First-principles data

crystal, symmetry, case, method, calculated bandgap energy [eV]
monoclinic SnReTe₄, P2/m, -, rev-vdW-DF2, 0.0
monoclinic In₃GaNSb₃, Pm, -, DFT (PBEsol), 0.0
cubic Be₄FeGe, F-43m, -, PBEsol+DMFT, 0.0
tetragonal ScIrFeB₂, I-4m2, -, HISS, 0.0
rhombohedral GeI₃, R-3, +1.5% (10-10) biaxial strain, HSE06+D3, 2.9
tetragonal PdCu₂Al₃, P4/mmm, +0.8% (001) biaxial strain, r²SCAN-L, 0.0
orthorhombic Ti₂ZnGa₃, Cmmm, "-1.5% strain along the [100] axis, no transverse cell relaxation", HISS, 0.0
monoclinic Zn₂Si₂As₃P, C2, -, GW (G0W0@HSE06), 1.9
trigonal MgZn₅S₄Se₂, P3m1, under 2 GPa pressure, hybrid DFT (HSE06), 2.8
AuIn5, Cmmm, -, DFT (PBEsol), 0.0
monoclinic HfVSeTe₃, Pm, lattice parameters set to HfNbSeTe₃ values, PBEsol+DMFT, 0.0
monoclinic InAl₇As₇P, Cm, -, GW (G0W0@r²SCAN), 2.0